DFT results

r2SCAN+rVV10 predicts that the reaction O-H* + HfCp(NMe2)3 → O-Hf(C5H5)(NMe2)2* + HNMe2 (HfCp(NMe2)3 = (cyclopentadienyl)tris(dimethylamido)hafnium) at a full inhibitor layer of HCOOH (bound by HCOOH + OH* → CHO2* + H2O; 6.7 per nm²), less one molecule per cell, on amorphous HfO2 with 6.7×10¹⁴ OH/cm² (supercell area of 1.19 nm²) (remark: a surface atom is drawn up, over an unknown barrier; one patch of a glass that a learned potential made; other bonds change too) has a reacting H-N distance at the transition state of 1.34 Å, a reacting Hf-O distance at the transition state of 2.14 Å, a reacting O-H distance at the transition state of 1.20 Å and a reacting Hf-N distance at the transition state of 2.13 Å.
r2SCAN+rVV10 gives the reaction O-H* + Hf(NMe2)4 → O-Hf(NMe2)3* + HNMe2 (Hf(NMe2)4 = tetrakis(dimethylamido)hafnium) at a full inhibitor layer of trimethoxy(phenyl)silane (bound by SiPh(OMe)3 + H* → SiC8H11O2* + CH4O; 2.1 per nm²), less one molecule per cell, on amorphous SiO2 with 4.1 OH per nm² (1.45 nm² cell) (remark: an unconfirmed saddle; one patch of a glass that a learned potential made; the reference layer relaxed to a lower form; the slab has a lower form) a reacting H-N distance at the transition state of 2.07 Å, a reacting Hf-O distance at the transition state of 2.76 Å, a reacting O-H distance at the transition state of 0.99 Å and a reacting Hf-N distance at the transition state of 2.08 Å.